First-principles data

formula & symmetry & system & functional & mobility of electrons at 600 K by AMSET along the second-best axis [cm²/(V s)] & share of polar phonons in the pure crystal's scattering of electrons at 600 K [%] & rate at which polar phonons scatter electrons in the pure crystal at 600 K [per ps] & mobility with 10¹⁹ electrons per cm³ at 600 K by AMSET [cm²/(V s)] & conductivity with 10¹⁹ electrons per cm³ at 600 K by AMSET [S/cm] & peak power factor with electrons at 600 K by AMSET along the best axis [μW/(cm K²)] \\
\hline
MgTe & F-43m & temperature: 600, carriers: electrons, doping: 19 & DFT (r2SCAN) & 39 & 92 & 123.6 & 31 & 49 & 12.6 \\